DFT results

Task: estimate the HSE06 result for a substitutional tungsten impurity at the hafnium site (WHf) in monoclinic hafnia (P21/c).
Answer: shortest W–O bond length, q = -3 2.02 Å, W off-site displacement, q = -3 0.64 Å, shortest W–O bond length, q = -4 2.09 Å and W off-site displacement, q = -4 0.66 Å